Calculated properties

[HSEsol] barium hafnium titanium selenide Ba₂HfTiSe₆ (P3m1, trigonal): formation energy = -1.77 eV/atom
[DFT-PBE] Sc-Ti-Nb-Zn compound ScTi₂NbZn₂ (P4/mmm, tetragonal): formation energy = -0.18 eV/atom
[DFT-r2SCAN] lanthanum copper sulfide La₄Cu₂S₃ (P-3m1, trigonal): formation energy = -1.66 eV/atom
[DFT-PBE] barium manganese germanide BaMn₂Ge₂ (I4/mmm, tetragonal): formation energy = -0.27 eV/atom
[r²SCAN+U] silver manganese oxide Ag₂Mn₃O₈ (C2/m, monoclinic): formation energy = -1.30 eV/atom
[r²SCAN+rVV10] VOF (P21/c): formation energy = -2.99 eV/atom
[r²SCAN+U] radium thorium titanium oxide RaThTi₂O₆ (P2₁, monoclinic): formation energy = -3.43 eV/atom
[r²SCAN+rVV10] BaPd4P4 (I4/mmm), no spin: formation energy = -0.52 eV/atom
[r²SCAN+rVV10] K₂NbI₄F₂ (I4/mmm, tetragonal): formation energy = -1.83 eV/atom
[DFT-r2SCAN] strontium platinum chromium oxide Sr₂PtCrO₆ (P2₁/c, monoclinic): formation energy = -2.16 eV/atom
[DFT-PBE] yttrium hafnium zirconium oxide Y₂Hf₃Zr₂O₁₃ (P1, triclinic): formation energy = -3.48 eV/atom
[DFT-r2SCAN] LaMn₂SiP (I4mm, tetragonal): formation energy = -0.82 eV/atom
[optB86b-vdW] RhSBr (Pmmn, orthorhombic): formation energy = -0.48 eV/atom
[r²SCAN+U+rVV10] thallium manganese iodide Tl₂MnI₄ (Cmmm, orthorhombic): formation energy = -0.71 eV/atom
[r²SCAN+rVV10] silver gold oxide Ag₃AuO₂ (C2/m, monoclinic): formation energy = -0.13 eV/atom
[DFT-r2SCAN] La2SiAs3 (Ibam): formation energy = -0.81 eV/atom